First-principles data

When MoCo2Cu in I4/mmm is calculated with HSE12s, the volume per atom is 11.4 A^3/atom.